Calculated properties

According to r2SCAN ΔSCF on r2SCAN+rVV10 geometries, an O atom (in a molecule with no bond to the surface; bonded to C and Si; accepting 2 H bonds from O) of intact adsorbed SiMe3(OMe) on hydroxylated α-Al2O3(0001), with 15.3 bridging OH per nm² (coverage 0.73 per nm²) (remark: its lab check passed, but had no case like this) has an O 1s binding energy (referenced to the vacuum level of the adsorbate-free surface, calibrated to one measured line) of 537.01 eV, a ΔBE(O 1s) vs. the substrate peak of 2.77 eV, an O 1s BE shift from the substrate line (initial-state part only) of 2.16 eV and an O 1s XPS shift due to final-state effects, measured from the substrate's own peak of 0.61 eV. According to PBEsol ΔSCF on r2SCAN+rVV10 geometries, an O atom (bonded to 2 H, and to Hf of the surface; donating an H bond to O) of intact adsorbed H2O on amine-functionalized monoclinic HfO<sub>2</sub>(001) bearing 3.8 bridging NH<sub>2</sub> and 3.8 bridging OH groups per square nanometer (coverage 0.95 per nm²) (remark: its lab check passed, but had no case like this; the surface is metastable, as it has a lower form; at best metastable, as a reacted form is lower) has an O 1s binding energy (referenced to the vacuum level of the adsorbate-free surface, calibrated to one measured line) of 538.51 eV and a ΔBE(O 1s) vs. the substrate peak of 3.69 eV. According to r2SCAN ΔSCF on r2SCAN+rVV10 geometries, an O atom (in C2H6AlO; bonded to H and Al, and to La of the surface; accepting 2 H bonds from O) of the adsorbed product of the step O-AlEt2* + H2O → O-AlEt(OH)* + C2H6 (earlier: AlEt3 monomer binds at O-H and loses Et as C2H6) on (0001) face of hexagonal-phase La<sub>2</sub>O<sub>3</sub> after hydroxylation, with OH at an areal density of 10.0 nm⁻² (coverage 0.83 per nm²) (remark: its lab check passed, but had no case like this; one of several forms of this termination; the surface is metastable, as it has a lower form; the product may have lower forms; a little less sure, as it converged slowly) has an O 1s binding energy (referenced to the vacuum level of the adsorbate-free surface, calibrated to one measured line) of 535.93 eV. At the r2SCAN ΔSCF on r2SCAN+rVV10 geometries level, a surface O atom (bonded to H and 2 Ga, and to Zr of the adsorbate; donating an H bond to O; 1.7 Å below the adsorbate-free surface's top heavy atom) beside the adsorbed product of the step O-H* + Zr(NMe2)4 → O-Zr(NMe2)3* + HNMe2 on hydroxylated (010) surface of β-Ga<sub>2</sub>O<sub>3</sub> with OH densities of 5.8 nm⁻² (terminal) and 5.8 nm⁻² (bridging) (coverage 0.73 per nm²) (remark: its lab check passed, but had no case like this; the product may have lower forms) shows an O 1s binding energy (referenced to the vacuum level of the adsorbate-free surface, calibrated to one measured line) of 537.28 eV, a ΔBE(O 1s) vs. the substrate peak of 1.54 eV, an O 1s BE shift from the substrate line (initial-state part only) of 1.06 eV and an O 1s XPS shift due to final-state effects, measured from the substrate's own peak of 0.48 eV. According to PBEsol ΔSCF on r2SCAN+rVV10 geometries, a surface O atom (bonded to H and Si, and to V of the adsorbate; level with the adsorbate-free surface's top heavy atom) beside the adsorbed product of the step O-VO(OiPr)2* + H → O-VO(OiPr)(OCMe2)* + H2 (earlier: VO(OiPr)3 binds at O-H and loses OiPr as iPrOH) on (101)-oriented α-cristobalite SiO<sub>2</sub> with a single-silanol surface concentration of 4.9 × 10¹⁴ cm⁻² (coverage 0.61 per nm²) (remark: its lab check passed, but had no case like this; the product may have lower forms) has an O 1s binding energy (referenced to the vacuum level of the adsorbate-free surface, calibrated to one measured line) of 539.00 eV and a ΔBE(O 1s) vs. the substrate peak of 1.06 eV. At the r2SCAN ΔSCF on r2SCAN+rVV10 geometries level, a surface O atom (bonded to H and 2 Zr; 0.1 Å above the adsorbate-free surface's top heavy atom) beside reacted CF3COOH (split into C2F3O2 (on Zr) and H (on O)) on ZrO<sub>2</sub>(-111) (monoclinic, clean surface) (coverage 0.75 per nm²) (remark: its lab check passed, but had no case like this; other products may be lower) shows an O 1s binding energy (referenced to the vacuum level of the adsorbate-free surface, calibrated to one measured line) of 536.79 eV, a ΔBE(O 1s) vs. the substrate peak of 1.64 eV, an O 1s BE shift from the substrate line (initial-state part only) of 0.41 eV and an O 1s XPS shift due to final-state effects, measured from the substrate's own peak of 1.23 eV. According to PBEsol ΔSCF on r2SCAN+rVV10 geometries, a surface O atom (bonded to Ti, and to Si of the adsorbate; accepting an H bond from O; 0.1 Å above the adsorbate-free surface's top heavy atom) beside the adsorbed product of the step O-H* + Si2Cl6 → O-Si(SiCl3)Cl2* + HCl (SiCl3 = trichlorosilyl) on (001)-oriented anatase TiO<sub>2</sub> after surface hydroxylation (4.7 × 10¹⁴ terminal OH groups/cm²) (coverage 0.78 per nm²) (remark: its lab check passed, but had no case like this; the real surface's full reconstruction is left out; the product may have lower forms) has an O 1s binding energy (referenced to the vacuum level of the adsorbate-free surface, calibrated to one measured line) of 536.75 eV and a ΔBE(O 1s) vs. the substrate peak of 1.06 eV. At the RPBE ΔSCF on r2SCAN+rVV10 geometries level, an O atom (in C4O4W; bonded to C, and to W of the surface) of the adsorbed product of the step W(CO)5* → W(CO)4* + CO* (earlier: W(CO)6 dissociates at its bond to CO) on bare W(110) (coverage 0.88 per nm²) (remark: its lab check passed, but had no case like this; the product may have lower forms) shows an O 1s binding energy (referenced to the Fermi level, calibrated to one measured line) of 530.76 eV. According to PBEsol ΔSCF on r2SCAN+rVV10 geometries, a surface O atom (bonded to H and Zn, and to Ga of the adsorbate; donating an H bond to O; 0.6 Å above the adsorbate-free surface's top heavy atom; one of 2 alike) beside reacted GaEt3 (split into C4H10Ga (on O) and C2H5 (on Zn)) on hydroxylated wurtzite ZnO(0001) (5.6 bridging OH/nm²) (coverage 0.92 per nm²) (remark: its lab check passed, but had no case like this; the slab has an unscreened polarization field; the slab's own field lowers the top's lines by roughly 0.2 eV against the substrate's; other products may be lower) has an O 1s binding energy (referenced to the vacuum level of the adsorbate-free surface, calibrated to one measured line) of 534.59 eV and a ΔBE(O 1s) vs. the substrate peak of 1.07 eV. According to PBEsol ΔSCF on r2SCAN+rVV10 geometries, an O atom (bonded to C and Ti; accepting an H bond from N; one of 4 alike) of intact adsorbed Ti(OMe)4 on NH<sub>2</sub>- and NH-covered beta-phase Si<sub>3</sub>N<sub>4</sub>(0001) (6.0 and 6.0 per nm², respectively) (coverage 0.67 per nm²) (remark: its lab check passed, but had no case like this) has an O 1s binding energy (referenced to the vacuum level of the adsorbate-free surface, calibrated to one measured line) of 535.35 eV. At the PBEsol ΔSCF on r2SCAN+rVV10 geometries level, a surface O atom (bonded to In, and to B of the adsorbate; 0.1 Å above the adsorbate-free surface's top heavy atom) beside the adsorbed product of the step O-BCl2* + H2O → O-BCl(OH)* + HCl (earlier: BCl3 binds at O-H and loses Cl as HCl) on a-InGaZnO<sub>4</sub> functionalized with OH at 6.9 groups/nm² (coverage 0.86 per nm²) (remark: its lab check passed, but had no case like this; one small patch, and a learned potential made the glass; the surface is metastable, as it has a lower form; the product may have lower forms) shows an O 1s binding energy (referenced to the vacuum level of the adsorbate-free surface, calibrated to one measured line) of 535.52 eV and a ΔBE(O 1s) vs. the substrate peak of 0.88 eV. At the RPBE ΔSCF on r2SCAN+rVV10 geometries level, an O atom (in C4MoO4; bonded to C, and to 3 Ti of the surface; one of 3 alike) of reacted Mo(CO)6 (split into C4MoO4 (on Ti), C (on Ti), O (on Ti) and CO (on Ti)) on clean Ti(0001) (coverage 0.84 per nm²) (remark: its lab check passed, but had no case like this; other products may be lower) shows an O 1s binding energy (referenced to the Fermi level, calibrated to one measured line) of 532.09 eV. According to r2SCAN ΔSCF on r2SCAN+rVV10 geometries, a surface O atom (bonded to 2 H and Al; donating an H bond to O; level with the adsorbate-free surface's top heavy atom) beside intact adsorbed SiH2Cl2 on AlN(0001), with OH on three in four of the top Al atoms and H2O on the rest (coverage 1.00 per nm²) (remark: its lab check passed, but had no case like this; the slab has an unscreened polarization field; the surface is metastable, as it has a lower form; the slab's own field lowers the top's lines by roughly 0.55 eV against the substrate's; at best metastable, as a reacted form is lower; a bond of the surface opens) has an O 1s binding energy (referenced to the vacuum level of the adsorbate-free surface, calibrated to one measured line) of 538.35 eV. According to HSE06 ΔSCF on r2SCAN+rVV10 geometries, an O atom (bonded to H and C, and to Mg of the surface; donating an H bond to O) of intact adsorbed iPrOH on bare MgO(100) (coverage 0.71 per nm²) has an O 1s binding energy (referenced to the vacuum level of the adsorbate-free surface, calibrated to one measured line) of 537.10 eV and a ΔBE(O 1s) vs. the substrate peak of 3.40 eV.